tetragonal ScZr₂In in P4/mmm
functional: r2SCAN meta-GGA
unscreened Drude plasma energy: 2.92 eV
minimum unscreened ħω_p over polarizations: 2.71 eV
lowest plasmon energy ħω_pl: 14.80 eV
plasmonic quality factor −ε1/ε2 at 633 nm: 0.49
opaque-surface solar absorptance α_sol: 39 %
T_vis of a 10 nm film: 28 %